r2SCAN ΔSCF on r2SCAN+rVV10 geometries gives a Ti atom (in F3Ti; bonded to 3 F, and to 2 O of the surface) of the adsorbed product of the step O-H* + TiF4 → O-TiF3* + HF on hydroxylated anatase TiO₂(001) slab with 4.7 terminally bound OH per nm² of surface (surface concentration Γ = 0.78 nm⁻²) (remark: its lab check passed, but had no case like this; the real surface's full reconstruction is left out; the product may have lower forms; less sure, as electrons probably drifted into a level that the hole pulls down; less sure for a transition metal in a compound) a Ti 2p3/2 BE shift from the substrate signal of 0.62 eV and a ΔBE_final(Ti 2p3/2) vs. substrate peak of 1.11 eV.